{"compound": "α-cristobalite SiO₂(101) surface with 4.9 single silanol groups per nm²", "system": "C atom (in C4H10GaO3; bonded to 2 H, C and Ga; one of 2 alike) of the adsorbed product of the step O-GaEt2* + O3 → O-GaEt(CH2CH2-OOOH)* (earlier: GaEt3 binds at O-H and loses Et as C2H6), coverage 0.61 × 10¹⁴ cm⁻²", "method": "r2SCAN+rVV10", "remark": "the product may have lower forms", "interatomic distance between bonded C and H atoms [Å]": 1.09, "internuclear distance of the carbon-carbon bond [Å]": 1.52, "interatomic distance between bonded C and Ga atoms [Å]": 1.96, "height above the topmost non-hydrogen atom of the adsorbate-free surface [Å]": 1.7}